Ni7Al (I4/mmm, no. 139), under biaxial strain of -0.75% in the (100) plane
functional: hybrid DFT (HSE06)
remark: doubtful
energy relative to the unstrained cell: -0.528 meV/atom
mean in-plane stress, positive in tension: -2.526 GPa

silicon ditelluride (I-42d, no. 122), -1.6% [001] uniaxial strain
functional: DFT-PBEsol
energy relative to the unstrained cell: 0.186 meV/atom
uniaxial stress, positive in tension: -0.121 GPa

BaMg2O3 (Immm, no. 71), under biaxial strain of -0.8% in the (100) plane
functional: PET-OMat-S (machine-learned potential)
energy relative to the unstrained cell: 0.811 meV/atom
mean in-plane stress, positive in tension: -1.132 GPa

ordered Mg0.5Zn0.5Te (R3m, no. 160), under biaxial strain of +1.5% in the (0001) plane
functional: PET-OMat-S (machine-learned potential)
energy relative to the unstrained cell: 3.062 meV/atom
mean in-plane stress, positive in tension: 1.002 GPa

Ag2PbO2 (C2/c), -1.2% biaxial strain in the (010) plane
functional: DFT-PBEsol
energy relative to the unstrained cell: 1.371 meV/atom
mean in-plane stress, positive in tension: -1.078 GPa

InAlN2 (Pmn21), +1.6% uniaxial strain along [010]
functional: DFT (r2SCAN)
energy relative to the unstrained cell: 2.483 meV/atom
uniaxial stress, positive in tension: 4.031 GPa

BaSe2S (P-421m, no. 113), -3% [100] uniaxial strain
functional: DFT-PBEsol
energy relative to the unstrained cell: 2.501 meV/atom
uniaxial stress, positive in tension: -1.021 GPa

GaAlBAs3 (P3m1, no. 156), under biaxial strain of +1.5% in the (0001) plane
functional: SevenNet-0 (machine-learned potential)
energy relative to the unstrained cell: 3.572 meV/atom
mean in-plane stress, positive in tension: 1.868 GPa